Relaxed structures from a DFT study of Zn on Hf's site near the interface of amorphous HfO2 on amorphous In3GaZn2O8

They can include metastable forms and reference structures, such as a clean host or a free molecule. Learned potentials proposed many of the starting structures, and made any amorphous part.

A periodic cell (Ga10Hf39In30O160Zn21), relaxed in r2SCAN:
260
Lattice="11 0 0 0 11 0 0 0 26.6804" pbc="T T T"
O 4.391 5.721 0.348
In 1.749 9.235 0.28
O 5.085 10.985 0.525
Ga 0.852 4.064 0.747
O 3.496 8.241 0.745
In 9.634 1.82 0.946
O 10.527 5.378 0.923
Zn 5.072 1.852 1.084
O 0.429 7.761 1.132
O 7.015 5.28 1.431
Zn 6.921 7.375 1.442
O 7.445 9.639 1.489
O 8.871 7.324 1.59
In 9.638 9.379 1.799
O 0.589 2.6 1.918
O 0.724 10.183 1.926
In 1.88 0.935 2.01
O 1.957 5.025 1.999
In 4.874 9.487 1.972
In 3.673 6.484 2.115
Zn 7.235 0.4 2.275
In 8.894 5.246 2.334
O 3.573 2.144 2.415
Ga 0.749 6.435 2.414
O 9.254 0.397 2.483
O 6.422 2.252 2.515
Zn 5.933 4.103 2.465
O 9.144 3.182 2.754
O 5.399 7.589 2.777
O 3.143 10.391 2.962
Zn 3.033 3.773 3.316
O 2.134 7.307 3.314
O 4.602 4.999 3.484
O 5.805 10.687 3.548
O 10.525 5.888 3.673
In 1.57 9.218 3.747
Zn 4.278 0.854 3.816
O 10.289 9.072 3.896
Zn 7.762 2.406 3.955
In 10.989 3.392 3.968
O 0.706 1.277 4.243
O 7.895 5.618 4.222
In 9.971 0.115 4.518
In 5.774 6.567 4.672
In 9.251 7.359 4.665
O 1.86 3.882 4.828
O 8.026 0.668 4.941
O 7.292 8.076 4.897
In 6.651 9.927 5.335
O 3.522 1.37 5.458
O 7.049 3.078 5.65
O 9.788 3.653 5.632
O 3.863 6.892 5.739
Ga 8.079 4.639 5.832
O 1.876 9.192 5.812
In 1.552 1.306 6.205
In 2.611 5.249 6.223
O 6.31 5.474 6.352
O 4.749 9.711 6.351
O 10.707 0.084 6.517
O 9.902 7.98 6.529
Ga 3.398 8.442 6.602
Zn 5.487 3.577 6.836
Ga 4.254 0.427 6.875
In 7.623 1.424 6.941
Zn 0.315 9.21 6.965
O 7.464 10.358 7.216
O 5.567 1.569 7.413
O 8.81 5.365 7.401
O 0.997 5.576 7.439
O 3.806 4.184 7.491
In 10.548 4.02 7.654
O 2.707 0.364 7.841
O 0.848 2.332 7.914
Ga 9.115 7.117 7.905
O 9.071 2.321 8.06
Zn 6.463 6.037 8.162
O 2.965 8.106 8.408
In 10.318 0.596 8.564
O 7.525 7.603 8.71
O 6.358 4.043 8.756
O 0.502 9.763 8.859
Zn 1.383 6.721 8.97
In 7.016 9.688 9.11
O 10.369 7.045 9.257
Zn 5.414 1.33 9.428
Zn 2.103 2.058 9.367
In 4.366 4.45 9.53
In 2.611 9.947 9.465
O 4.919 10.412 9.586
O 7.281 1.175 9.732
In 8.019 3.312 9.728
O 9.053 10.041 9.734
O 9.994 4.254 9.771
O 5.353 6.394 9.773
O 3.986 2.459 9.9
O 2.693 5.66 10.13
Ga 10.492 8.804 10.264
O 10.412 1.25 10.511
In 3.752 7.383 10.633
O 2.267 0.534 10.723
Ga 9.746 5.931 10.741
O 1.286 7.939 10.71
O 1.633 3.026 11.139
O 7.943 5.273 11.111
O 6.542 9.095 11.145
In 6.95 7.079 11.152
In 8.552 0.557 11.285
O 9.124 7.673 11.324
In 10.598 3.079 11.607
O 3.46 9.181 11.552
Ga 5.076 10.175 11.571
O 8.47 2.708 11.776
Zn 0.753 0.415 11.884
In 3.514 1.958 11.955
In 2.07 4.866 11.996
O 10.937 5.298 12.043
O 10.788 9.713 12.04
O 4.053 4.081 12.1
O 5.398 0.937 12.229
O 5.103 6.814 12.466
Zn 7.818 4.193 12.784
In 1.341 8.388 12.766
O 10.761 1.534 13.14
In 9.079 8.79 13.116
O 8.012 10.666 13.051
Ga 4.853 5.178 13.306
O 2.161 6.494 13.413
O 2.499 1.005 13.537
O 5.09 9.911 13.645
O 7.504 7.611 13.796
O 1.253 3.943 13.881
O 6.352 4.309 13.903
O 9.3 4.883 13.921
O 10.64 7.62 13.909
Zn 5.652 8.091 13.891
Hf 6.29 0.448 14.236
Hf 0.15 5.696 14.215
Zn 3.281 10.428 14.353
Zn 9.722 0.821 14.714
Hf 1.099 2.121 14.717
O 2.204 8.795 14.693
O 4.127 5.306 15.012
O 5.107 1.94 15.081
O 9.297 5.357 15.331
O 8.008 0.54 15.395
Zn 7.779 6.684 15.422
Hf 3.042 7.012 15.414
O 0.412 10.977 15.406
O 10.373 2.526 15.601
O 4.845 7.983 15.665
Hf 5.726 3.901 15.856
O 1.263 6.079 15.933
O 2.413 2.367 16.244
O 5.784 10.747 16.155
O 3.043 10.71 16.317
O 7.292 2.833 16.51
Zn 9.152 3.645 16.524
O 6.584 5.584 16.481
Hf 1.266 9.779 16.672
Hf 4.275 1.179 16.86
O 7.668 7.972 16.957
Hf 5.803 8.923 17.199
Hf 7.752 0.975 17.345
O 4.501 3.435 17.401
O 2.568 7.799 17.37
O 10.788 8.193 17.377
O 0.314 4.317 17.661
O 9.493 10.693 17.654
Hf 2.082 3.357 17.937
Hf 0.873 6.487 17.907
O 8.737 4.802 18.043
O 5.888 1.261 18.32
O 9.174 2.067 18.333
Hf 9.043 8.808 18.312
Hf 7.123 5.978 18.383
O 5.352 7.416 18.485
O 4.495 9.907 18.536
O 7.217 10.033 18.502
O 1.257 10.672 18.491
O 3.335 1.824 18.696
O 2.348 5.207 18.87
O 0.85 2.176 19.082
Hf 10.456 0.593 19.249
Hf 10.082 3.744 19.314
O 6.03 4.751 19.363
Hf 3.668 8.15 19.416
Hf 5.212 2.973 19.464
O 8.358 7.228 19.499
O 10.721 5.921 19.582
O 1.524 7.686 19.753
O 10.036 9.465 19.988
Hf 5.922 10.726 20.037
Hf 2.486 0.652 20.114
O 6.814 2.36 20.498
O 8.686 4.533 20.624
O 9.813 1.996 20.727
O 4.51 1.032 20.75
Hf 1.567 5.75 20.759
O 3.664 6.647 20.793
O 2.714 9.7 20.754
O 5.104 9.066 20.929
O 0.616 0.194 21.021
O 0.489 4.005 21.041
Hf 9.321 6.345 21.137
O 4.284 3.692 21.16
Hf 0.701 9.073 21.206
O 7.364 10.643 21.384
O 2.297 1.926 21.725
Hf 7.561 3.431 21.932
O 0.137 6.977 21.935
Hf 0.303 2.162 22.082
O 8.049 7.599 22.107
Hf 4.455 5.472 22.265
O 6.462 5.154 22.385
O 2.296 5.602 22.626
Hf 3.926 9.107 22.605
Hf 4.159 2.13 22.658
Hf 8.219 9.512 22.676
O 1.98 8.559 22.844
O 10.236 9.395 22.803
O 4.2 0.008 23.128
O 8.909 5.338 23.051
O 6.221 2.339 23.226
O 8.927 2.592 23.278
O 4.86 7.358 23.315
O 0.606 0.666 23.735
O 4.076 4.024 23.657
O 0.452 3.251 23.827
Hf 7.295 6.557 23.8
Hf 1.377 6.872 23.869
O 7.302 8.623 24.288
O 8.627 10.905 24.267
Hf 9.74 4.204 24.55
O 3.22 1.811 24.564
Hf 7.534 1.696 24.667
Hf 10.523 10.241 24.701
O 6.144 0.175 24.928
O 10.962 5.895 24.931
O 3.764 9.176 24.877
O 5.79 5.768 25.005
O 2.831 6.301 25.101
Hf 4.137 0.1 25.27
Hf 1.187 1.883 25.27
O 0.601 8.494 25.259
O 8.063 3.488 25.493
O 8.446 6.22 25.48
Hf 3.88 4.301 25.618
Hf 4.528 7.364 25.6
Hf 7.3 9.882 26.087
O 10.861 0.553 26.216
O 10.615 3.112 26.205
O 9.307 9.133 26.231
O 2.189 3.493 26.293
Zn 6.775 4.654 26.312
O 5.311 3.121 26.358
Hf 10.051 7.101 26.365
O 2.402 0.291 26.527
O 7.938 0.947 26.647
O 6.065 8.277 26.584

A periodic cell (Ga10Hf39In30O160Zn21), relaxed in r2SCAN:
260
Lattice="11 0 0 0 11 0 0 0 26.6804" pbc="T T T"
O 4.356 5.735 0.308
In 1.731 9.243 0.255
O 5.065 0.012 0.506
Ga 0.835 4.078 0.743
O 3.484 8.257 0.71
In 9.622 1.829 0.946
O 10.507 5.389 0.902
Zn 5.061 1.877 1.08
O 0.411 7.774 1.111
O 7.01 5.295 1.414
Zn 6.901 7.384 1.415
O 8.85 7.333 1.545
O 7.418 9.656 1.464
In 9.607 9.384 1.783
O 0.582 2.605 1.912
In 4.865 9.505 1.947
O 0.697 10.206 1.893
In 1.882 0.949 1.97
O 1.942 5.051 1.977
In 3.661 6.503 2.09
Zn 7.215 0.418 2.263
In 8.885 5.263 2.337
O 3.567 2.157 2.419
Zn 5.928 4.119 2.45
Ga 0.735 6.454 2.403
O 9.229 0.403 2.476
O 6.43 2.275 2.499
O 9.143 3.198 2.766
O 5.387 7.606 2.752
O 3.126 10.408 2.922
Zn 3.025 3.801 3.293
O 2.12 7.343 3.281
O 4.601 5.021 3.457
O 5.783 10.709 3.534
O 10.5 5.932 3.66
In 1.531 9.249 3.696
Zn 4.236 0.851 3.83
O 10.253 9.081 3.881
Zn 7.742 2.438 3.97
In 10.991 3.373 3.99
O 7.882 5.622 4.238
O 0.684 1.269 4.264
In 9.938 0.12 4.513
In 5.762 6.581 4.663
In 9.233 7.374 4.682
O 1.852 3.953 4.786
O 8.001 0.696 4.948
O 7.277 8.1 4.875
In 6.635 9.95 5.323
O 3.492 1.341 5.487
O 9.782 3.654 5.644
O 7.037 3.103 5.682
O 3.826 6.914 5.667
O 1.839 9.313 5.752
Ga 8.076 4.656 5.861
In 1.534 1.14 6.231
In 2.599 5.267 6.225
O 4.739 9.712 6.328
O 6.309 5.523 6.375
O 10.648 0.035 6.52
Ga 3.345 8.473 6.516
O 9.894 7.934 6.565
Ga 4.258 0.417 6.904
Zn 5.491 3.602 6.889
In 7.625 1.44 6.963
Zn 0.317 9.168 6.985
O 7.452 10.365 7.213
O 5.561 1.58 7.426
O 3.815 4.247 7.516
O 8.813 5.314 7.452
O 1.003 5.527 7.482
In 10.566 3.974 7.673
O 2.732 0.294 7.902
O 0.849 2.251 7.924
Ga 9.141 7.049 7.954
O 9.07 2.327 8.102
Zn 6.346 6.071 8.192
O 2.819 8.089 8.246
In 10.313 0.582 8.566
O 6.32 4.092 8.817
O 7.531 7.559 8.764
O 0.489 9.764 8.864
Zn 1.467 6.712 8.989
In 7.029 9.673 9.103
Zn 2.142 1.924 9.345
O 10.405 7.019 9.302
Zn 5.413 1.312 9.435
In 2.637 9.776 9.524
In 4.294 4.47 9.576
O 4.994 10.374 9.598
O 7.281 1.23 9.742
O 9.05 10.038 9.74
In 7.998 3.37 9.787
O 10.031 4.246 9.805
O 5.264 6.443 9.846
O 3.981 2.446 9.896
O 2.629 5.639 10.266
Ga 10.509 8.798 10.265
O 10.439 1.203 10.526
O 2.321 0.449 10.728
O 1.332 8.024 10.706
Ga 9.794 5.908 10.808
In 7.006 7.076 11.027
O 1.651 2.956 11.222
O 7.995 5.26 11.189
In 3.755 7.171 11.161
O 6.691 9.131 11.215
In 8.535 0.562 11.261
O 9.165 7.665 11.351
In 10.6 3.048 11.58
O 3.555 9.152 11.576
Ga 5.154 10.128 11.576
Zn 0.782 0.378 11.844
O 8.498 2.702 11.813
In 3.552 1.927 11.944
O 4.044 4.079 12.111
O 10.809 9.691 12.09
O 5.428 0.897 12.242
In 2.01 4.785 12.167
O 10.851 5.223 12.208
O 5.42 6.756 12.566
In 1.336 8.327 12.791
Zn 8.059 4.228 12.962
O 10.796 1.493 13.13
In 9.156 8.768 13.143
O 8.2 10.763 13.128
O 2.628 6.611 13.168
Ga 4.984 5.093 13.294
O 2.551 0.98 13.551
O 5.202 9.857 13.664
O 6.382 4.068 13.834
O 10.728 7.469 13.881
O 1.166 3.911 14.006
Zn 5.879 8.051 14.012
O 7.728 7.718 14.118
Hf 6.312 0.452 14.251
Zn 3.366 10.36 14.328
Zn 9.608 0.806 14.514
O 9.078 4.787 14.499
Hf 10.92 5.563 14.476
Hf 1.131 1.991 14.719
O 2.207 8.785 14.675
O 4.278 5.305 15.001
O 5.157 1.925 15.099
O 0.413 0.006 15.38
O 8.013 0.494 15.436
Hf 3.139 7.005 15.353
O 10.254 2.394 15.546
Zn 8.255 6.55 15.533
O 4.885 7.999 15.68
Hf 5.835 3.906 15.822
O 1.505 5.925 15.85
O 2.418 2.336 16.224
O 5.794 10.745 16.154
O 10.038 6.137 16.343
O 3.08 10.726 16.271
O 6.754 5.579 16.407
O 7.43 2.847 16.48
Zn 9.28 3.77 16.481
Hf 1.317 9.784 16.671
Hf 4.316 1.185 16.856
O 7.65 7.968 17.034
Hf 5.833 8.946 17.2
O 4.572 3.406 17.344
O 2.519 7.859 17.302
Hf 7.803 1.008 17.368
O 10.84 8.368 17.387
O 0.183 4.091 17.526
Hf 0.655 6.471 17.651
O 9.5 10.715 17.659
Hf 2.059 3.321 17.9
O 8.643 4.681 18.087
O 5.923 1.277 18.313
Hf 7.062 6.065 18.331
Hf 9.04 8.841 18.3
O 9.208 2.046 18.381
O 5.318 7.416 18.447
O 4.492 9.925 18.519
O 7.231 10.055 18.523
O 1.288 10.704 18.48
O 3.351 1.855 18.679
O 2.181 5.187 18.717
O 0.885 2.169 19.133
Hf 10.469 0.57 19.27
O 5.993 4.801 19.299
Hf 3.585 8.174 19.334
Hf 5.227 2.996 19.429
Hf 10.088 3.688 19.352
O 10.691 5.878 19.465
O 8.366 7.22 19.471
O 1.475 7.732 19.731
O 10.006 9.503 20
Hf 5.912 10.716 20.038
Hf 2.495 0.678 20.103
O 6.819 2.432 20.491
O 8.651 4.531 20.566
Hf 1.53 5.795 20.628
O 3.623 6.598 20.633
O 4.519 1.05 20.732
O 2.719 9.709 20.726
O 9.824 1.985 20.751
O 5.098 9.062 20.915
O 0.638 0.195 21.027
O 0.448 4.035 21.035
O 4.27 3.702 21.11
Hf 9.31 6.341 21.086
Hf 0.696 9.081 21.188
O 7.345 10.669 21.393
O 2.302 1.953 21.716
O 0.104 6.987 21.864
Hf 7.551 3.471 21.955
Hf 0.318 2.177 22.09
O 8.062 7.598 22.078
Hf 4.407 5.498 22.181
O 6.425 5.18 22.35
O 2.271 5.635 22.52
Hf 4.161 2.161 22.638
Hf 3.914 9.138 22.577
Hf 8.216 9.515 22.656
O 1.969 8.564 22.814
O 10.231 9.399 22.798
O 8.872 5.295 22.99
O 4.181 0.042 23.107
O 6.216 2.37 23.22
O 8.92 2.597 23.287
O 4.808 7.359 23.254
O 4.056 4.065 23.605
O 0.605 0.682 23.727
O 0.447 3.27 23.824
Hf 7.276 6.56 23.761
Hf 1.366 6.864 23.809
O 7.275 8.624 24.25
O 8.615 10.903 24.253
Hf 9.719 4.219 24.547
O 3.225 1.856 24.558
Hf 7.531 1.704 24.66
Hf 10.515 10.25 24.686
O 3.765 9.197 24.844
O 6.135 0.188 24.906
O 10.953 5.905 24.892
O 5.785 5.795 24.984
O 2.817 6.3 25.039
Hf 4.129 0.124 25.249
O 0.591 8.501 25.234
Hf 1.173 1.899 25.266
O 8.457 6.211 25.416
O 8.042 3.502 25.487
Hf 3.857 4.306 25.577
Hf 4.507 7.376 25.567
Hf 7.287 9.888 26.06
O 10.845 0.567 26.202
O 10.597 3.122 26.196
O 9.291 9.138 26.205
O 5.29 3.143 26.344
O 2.171 3.51 26.284
Zn 6.748 4.668 26.297
Hf 10.045 7.11 26.338
O 2.387 0.306 26.498
O 7.931 0.956 26.63
O 6.049 8.288 26.552

A periodic cell (Ga10Hf39In30O160Zn21), relaxed in r2SCAN:
260
Lattice="11 0 0 0 11 0 0 0 26.6804" pbc="T T T"
In 1.704 9.229 0.241
O 4.306 5.717 0.302
O 5.019 0.005 0.499
Ga 0.825 4.059 0.738
O 3.457 8.242 0.705
In 9.608 1.808 0.95
O 10.501 5.375 0.893
Zn 5.051 1.872 1.069
O 0.386 7.767 1.105
O 6.99 5.283 1.425
Zn 6.888 7.376 1.414
O 8.837 7.317 1.537
O 7.403 9.635 1.461
In 9.602 9.364 1.784
O 0.572 2.585 1.902
In 4.856 9.496 1.942
O 0.697 10.194 1.895
In 1.883 0.937 1.962
O 1.93 5.029 1.98
In 3.66 6.487 2.1
Zn 7.209 0.407 2.25
In 8.877 5.26 2.337
O 3.563 2.153 2.415
Ga 0.731 6.444 2.391
O 9.223 0.383 2.477
O 6.428 2.27 2.493
Zn 5.923 4.109 2.481
O 9.146 3.195 2.776
O 5.38 7.599 2.757
O 3.126 10.402 2.928
Zn 3.025 3.788 3.305
O 2.114 7.332 3.274
O 4.599 5.017 3.482
O 5.788 10.706 3.529
O 10.503 5.925 3.653
In 1.538 9.238 3.704
Zn 4.238 0.844 3.828
O 10.263 9.08 3.885
Zn 7.742 2.431 3.965
In 0 3.385 3.993
O 7.901 5.629 4.247
O 0.691 1.281 4.27
In 9.958 0.118 4.521
In 5.788 6.588 4.682
In 9.255 7.375 4.699
O 1.865 3.952 4.807
O 7.3 8.114 4.872
O 8.023 0.701 4.951
In 6.656 9.966 5.322
O 3.507 1.36 5.484
O 7.094 3.115 5.688
O 9.831 3.682 5.672
O 3.853 6.93 5.671
O 1.863 9.314 5.761
Ga 8.129 4.67 5.875
In 1.548 1.173 6.238
In 2.64 5.271 6.233
O 4.764 9.739 6.324
O 6.368 5.545 6.401
O 10.669 0.066 6.545
Ga 3.38 8.492 6.523
O 9.954 7.941 6.568
Ga 4.285 0.445 6.899
Zn 5.553 3.621 6.884
In 7.693 1.45 6.971
Zn 0.347 9.207 7.007
O 7.49 10.374 7.212
O 5.615 1.59 7.399
O 3.882 4.267 7.513
O 8.863 5.336 7.475
O 1.059 5.551 7.506
In 10.617 3.999 7.708
O 2.762 0.327 7.901
O 0.892 2.274 7.953
Ga 9.23 7.068 7.978
O 9.133 2.33 8.126
Zn 6.502 6.074 8.228
O 2.899 8.128 8.269
In 10.37 0.6 8.631
O 6.425 4.079 8.82
O 7.641 7.588 8.802
O 0.531 9.779 8.894
Zn 1.526 6.766 8.993
In 7.077 9.688 9.098
Zn 2.208 1.95 9.344
O 10.466 7.029 9.342
Zn 5.496 1.34 9.397
In 2.669 9.823 9.535
In 4.415 4.513 9.559
O 5.01 10.427 9.602
O 7.352 1.228 9.758
O 4.056 2.486 9.846
In 8.089 3.365 9.824
O 9.105 10.052 9.772
O 10.11 4.247 9.851
O 5.431 6.439 9.884
O 2.761 5.71 10.228
Ga 10.547 8.813 10.347
O 10.496 1.195 10.622
O 2.379 0.501 10.748
O 1.404 8.036 10.699
Ga 9.878 5.94 10.858
In 3.921 7.25 11.088
In 7.199 7.152 11.133
O 6.698 9.156 11.149
In 8.57 0.522 11.311
O 1.745 2.987 11.274
O 8.103 5.28 11.256
O 9.315 7.713 11.491
O 3.603 9.192 11.603
Ga 5.21 10.177 11.572
In 10.682 3.033 11.654
O 8.577 2.669 11.842
Zn 0.863 0.431 11.932
In 3.701 1.968 11.871
O 4.168 4.13 12.076
In 2.123 4.872 12.079
O 10.95 9.733 12.123
O 5.572 0.95 12.221
O 10.939 5.198 12.234
O 5.522 6.85 12.571
In 1.48 8.353 12.768
Zn 8.179 4.181 12.993
O 8.138 10.677 13.126
Ga 5.08 5.186 13.245
O 2.756 6.637 13.174
O 0.022 1.582 13.363
O 2.858 0.98 13.531
In 9.477 8.968 13.5
O 5.302 9.909 13.645
O 6.512 4.235 13.824
O 10.899 7.414 13.867
O 1.424 4.066 13.982
Zn 5.997 8.135 14.012
O 7.863 7.796 14.072
Hf 6.492 0.492 14.172
Hf -0.001 5.535 14.438
Zn 3.525 10.319 14.387
O 9.399 4.321 14.505
Hf 1.623 2.199 14.562
O 2.316 8.786 14.681
Zn 10.098 0.829 15.036
O 4.352 5.322 14.982
O 5.381 1.998 15.105
O 10.866 10.048 15.182
Hf 3.153 6.982 15.341
O 8.203 0.872 15.358
Zn 8.158 6.798 15.622
O 4.886 8.033 15.635
Hf 5.821 3.965 15.763
O 1.478 5.91 15.883
O 2.919 2.706 16.064
O 5.965 10.781 16.12
O 0.467 1.915 16.154
O 9.881 6.073 16.247
O 2.922 10.919 16.194
O 7.611 2.938 16.426
Zn 9.007 4.237 16.471
O 6.831 5.575 16.451
Hf 1.245 9.629 16.598
Hf 4.331 1.287 16.815
O 7.548 8.03 17.039
Hf 5.745 9.007 17.199
Hf 7.742 0.952 17.335
O 2.465 7.915 17.262
O 4.95 3.43 17.439
O 10.851 4.131 17.517
O 10.736 8.227 17.45
Hf 1.621 3.089 17.605
O 9.373 10.634 17.618
Hf 0.518 6.324 17.671
O 5.885 1.257 18.32
O 8.336 4.518 18.267
Hf 8.96 8.768 18.326
O 9.09 1.938 18.42
Hf 6.82 6.055 18.44
O 5.196 7.408 18.389
O 1.153 10.627 18.396
O 3.206 1.91 18.523
O 4.393 9.948 18.463
O 1.96 4.944 18.642
O 7.144 10.022 18.575
O 0.728 2.078 19.123
Hf 10.355 0.478 19.261
Hf 3.464 8.174 19.307
Hf 9.937 3.592 19.387
Hf 5.133 3.009 19.451
O 10.549 5.82 19.483
O 8.22 7.138 19.465
O 5.809 4.908 19.599
O 1.385 7.636 19.687
Hf 2.398 0.677 19.991
O 9.893 9.437 20.02
Hf 5.837 10.726 20.036
O 6.71 2.415 20.516
O 3.527 6.549 20.538
O 4.394 1.063 20.639
O 8.562 4.481 20.612
Hf 1.458 5.674 20.565
O 2.62 9.685 20.655
O 9.718 1.895 20.773
O 4.997 9.045 20.854
O 0.563 0.13 20.977
O 0.332 3.96 21.036
O 4.102 3.655 21.114
Hf 9.235 6.301 21.111
Hf 0.633 9.021 21.164
O 7.228 10.65 21.434
O 2.208 1.879 21.671
O 0.043 6.934 21.849
Hf 7.445 3.428 21.996
Hf 0.239 2.106 22.08
Hf 4.362 5.467 22.084
O 7.99 7.579 22.072
O 6.362 5.138 22.409
O 2.227 5.598 22.462
Hf 3.856 9.112 22.547
Hf 4.06 2.14 22.613
Hf 8.155 9.498 22.66
O 1.916 8.531 22.776
O 10.176 9.367 22.788
O 8.824 5.277 22.993
O 4.146 0.017 23.07
O 6.129 2.325 23.24
O 4.742 7.336 23.204
O 8.84 2.57 23.302
O 4.013 4.062 23.576
O 0.559 0.641 23.716
O 0.381 3.222 23.807
Hf 7.227 6.537 23.773
Hf 1.329 6.816 23.766
O 7.229 8.598 24.253
O 8.567 10.878 24.259
O 3.162 1.826 24.522
Hf 9.674 4.189 24.549
Hf 7.468 1.685 24.681
Hf 10.471 10.213 24.677
O 3.717 9.182 24.825
O 6.094 0.149 24.908
O 10.921 5.872 24.869
O 5.744 5.8 25.001
O 2.781 6.278 25.009
Hf 4.091 0.106 25.227
O 0.559 8.468 25.219
Hf 1.125 1.873 25.253
O 8.429 6.195 25.415
O 7.995 3.49 25.497
Hf 3.824 4.297 25.545
Hf 4.456 7.364 25.567
Hf 7.259 9.861 26.061
O 10.805 0.538 26.192
O 10.562 3.103 26.195
O 9.263 9.111 26.198
O 5.257 3.116 26.305
O 2.138 3.492 26.253
Zn 6.701 4.654 26.312
Hf 10.03 7.087 26.324
O 2.354 0.293 26.482
O 7.893 0.939 26.642
O 6.009 8.276 26.555
